Simulation summary

When a surface O atom (bonded to 2 Al, and to Hf of the adsorbate; level with the adsorbate-free surface's top heavy atom; one of 2 alike) beside the adsorbed product of the step O-H* + O-Hf(OH)3* → (O)2Hf(OH)2* + H2O (earlier: HfCl4 binds at O-H and loses Cl as HCl, then H2O replaces the grafted group's Cl with OH, releasing HCl (three times)) on hydroxylated α-Al2O3(0001) surface with 15.3 bridging OH groups per nm² (coverage 0.73 per nm²) is calculated with r²SCAN+rVV10 (remark: the product may have lower forms), the shortest bond length O-Al is 1.81 Å, the longest bond length O-Al is 1.88 Å and the bond length O-Hf (to the adsorbate) is 1.94 Å. When C on B's site next to interstitial H in BN [F-43m] (charge 0, C3v symmetry, atom: the defect's H, with 1 C and 1 N as neighbours) is calculated with r²SCAN, the on-site force constant (stiffest axis, with all other atoms held) is 27.6 eV/Å², the on-site force constant (middle axis, with all other atoms held) is 8.74 eV/Å², the on-site force constant (softest axis, with all other atoms held) is 8.61 eV/Å² and the harmonic zero-point energy with H less that with D is 103 meV. When the (N_i–S_N) defect complex in AlN (charge 0, Cs symmetry, local vibrational mode: the highest of 2, shared by the defect's S and N) is calculated with HSE06 at r²SCAN's lattice (remark: may lie within the host's longitudinal optical band), the harmonic wavenumber (72-site cell, one k-point) is 958 cm-1. When Al on Hf's site next to interstitial H in HfO2 [Pca21] (charge -1, spin 1/2, about C1 symmetry, nucleus: Hf with 7 O at 2.05 to 2.23 Å, 3.44 Å from the atom with the most spin) is calculated with PBEsol on HSE06 geometries (remark: hardly checked against measurements for such a metal; this charge is never the stable one; the electron may be partly the host's own; the orbital term is left out, and may be large; the isotropic part lacks core polarization), the isotropic ¹⁷⁷Hf hyperfine coupling a is 31.1 MHz and the axial ¹⁷⁷Hf hyperfine coupling b (A∥ = a + 2b) is -1.11 MHz. When brittle cleavage parallel to the (0001) crystallographic plane of Cd [P6_3/mmc] (cut between atomic planes 2.90 Å apart) is calculated with r²SCAN, the traction (at a rigid opening of 0.15 Å) is 1.56 GPa, the traction (at a rigid opening of 0.3 Å) is 2.43 GPa, the traction (at a rigid opening of 0.45 Å) is 2.96 GPa, the traction (at a rigid opening of 0.6 Å) is 3.18 GPa, the traction (at a rigid opening of 0.68 Å) is 3.20 GPa and the traction (at a rigid opening of 0.8 Å) is 3.15 GPa. We ran DD-PBE0 on HSE06 geometries on the (V_O–Al_Ge) defect complex in alpha-quartz GeO2 (charge 0, spin 1/2, about C1 symmetry, nucleus: Al with 4 O at 1.69 to 1.97 Å, part of the defect, 4.35 Å from the atom with the most spin) and found that its quadrupole coupling eQVzz/h of ²⁷Al is 17.6 MHz and its net spin on the atom (in its Voronoi cell) is 0.001 electrons. We ran r²SCAN on the W-F complex (substitutional W and off-center substitutional F on two Mo sites) in Mo [Im-3m] (108-site supercell) (remark: this method missed its lab check on indium's pairs in Cu and Ag; may include binding to the vacancy beside F) and found that its binding energy (of the most stable configuration found, positive if they attract) is 0.008 eV. When a Mn_Al center in ScAl [Pm-3m] is calculated with PBEsol on r²SCAN geometries (remark: not checked against measurements), the solution energy (against bulk Mn and bulk Al) is 0.83 eV. We ran DD-PBE0 on Cl_O in amorphous Ga-Zn oxide (Ga:Zn = 5:1) (at an O site originally bonded to Ga at 1.81 Å, Ga at 1.92 Å, Zn at 2.02 Å) (remark: a learned potential made the glass; not checked against measurements; one site in one model) and found that its Fermi level, counted upwards from the conduction band minimum, at which the ion takes two electrons and parts into a neutral O vacancy and a distant ion (charge +1) is -0.70 eV. When a Si atom (bonded to 1 H at 1.50 Å, 1 O at 1.73 Å and 3 Si at 2.35 to 2.53 Å; bonded to the added H; 0.6 Å into the Si from the interface) at a regular Si-Si bond with added H (charge -1; 0.3 Å into the amorphous SiO2 from the interface) in a stack of SiO2 on (001) silicon is calculated with HSE06 (remark: one small model of the interface; the passivant doesn't stay bonded at the defect), the intrinsic-atomic-orbital (IAO) charge of Si (ground state) is 0.49 e. We ran r²SCAN on an O vacancy with added H near the interface of orthorhombic Hf0.5Zr0.5O2(100) on amorphous Al2O3 (0.0 Å into the amorphous Al2O3 from interface 1) (remark: one site in one model; a lower structure may be missing; the passivant doesn't stay bonded at the defect; binding against interstitial H probably comes from the glass's unlike sites, not an attraction; its depth differs with its charge; not checked against measurements) and found that its binding energy (positive if bound) relative to interstitial H 6.5 Å into the orthorhombic Hf0.5Zr0.5O2 (Fermi level at mid-gap of orthorhombic Hf0.5Zr0.5O2) is 0.80 eV. When a Mo_Ti center in tetragonal SrTiO3 [I4/mcm] (charge +1, spin 1/2, about C1 symmetry, nucleus: Ti with 6 O at 1.89 to 2.02 Å, 3.92 Å from the atom with the most spin) is calculated with r²SCAN on HSE06 geometries (remark: not checked against measurements; some of the distortion may be the host's own), the quadrupole coupling eQVzz/h of ⁴⁷Ti is 3.72 MHz.